Simulation summary

formula & space group & functional & remark & magnetization M [μB per atom] \\
\hline
Y2Sc3Ni3 & P4/mmm & r2SCAN & the magnetic order is undecided & 0.01 \\
tetragonal ZrBe$_{12}$ & I4/mmm, #139 & r2SCAN & - & 0.00 \\
orthorhombic ThCu$_5$Sb$_3$ & Cmcm, #63 & r2SCAN+rVV10 & - & 0.00 \\
monoclinic MoCuSi$_2$ & C2/m, #12 & r2SCAN & - & 0.00 \\
monoclinic Fe$_3$VSeS$_3$ & Cc, #9 & r2SCAN+D4 & - & 0.00 \\
Rh2WSn & Pmmn & r2SCAN & - & 0.00 \\
Cs2Ca5ClF11 & Cmmm & r2SCAN & - & 0.00 \\
rhombohedral MgZr$_2$SnO$_6$ & R3, #146 & r2SCAN+rVV10 & - & 0.00 \\
monoclinic KIn$_5$S$_8$ & C2/m, #12 & r2SCAN & - & 0.00 \\
trigonal MgZnMo$_2$N$_4$ & P$\bar{3}$m1, #164 & r2SCAN & - & 0.00 \\
CsI2Cl & R3m & r2SCAN & - & 0.00 \\
monoclinic CuFe$_2$SnC$_2$O$_4$F$_{12}$ & C2/c, #15 & r2SCAN+rVV10 & - & 0.05 \\
rhombohedral Ba$_2$Sr$_3$O$_5$ & R$\bar{3}$m, #166 & r2SCAN & - & 0.00 \\
monoclinic Cr$_2$MoO$_7$ & Cm, #8 & r2SCAN & the magnetic order is undecided & 0.00 \\
cubic Ba$_2$GeO$_3$ & P2$_1$3, #198 & r2SCAN & - & 0.00 \\
tetragonal V$_5$Co$_2$ & I4/mmm, #139 & r2SCAN & - & 0.33 \\
monoclinic ZnZrTe$_3$ & P2$_1$/m, #11 & r2SCAN+rVV10 & - & 0.00 \\
hexagonal Sc$_2$GaTiO$_6$ & P6$_3$/mmc, #194 & r2SCAN+U & - & 0.00 \\
tetragonal HfNb$_3$Fe$_4$Al$_{16}$ & P4/mmm, #123 & r2SCAN & the magnetic order is undecided & 0.35 \\
bixbyite Ti2O3 & Ia-3 & r2SCAN+U & - & 0.40 \\
hexagonal Ba$_3$CeNi$_2$O$_9$ & P6$_3$/mmc, #194 & HSE06 & - & 0.00 \\
monoclinic MoNi$_4$P & Pm, #6 & r2SCAN & - & 0.00 \\
tetragonal Ir$_2$SiO$_7$ & I4$_1$/a, #88 & r2SCAN+rVV10 & - & 0.00 \\
orthorhombic FeAlSb & Ima2, #46 & r2SCAN+rVV10 & - & 0.00 \\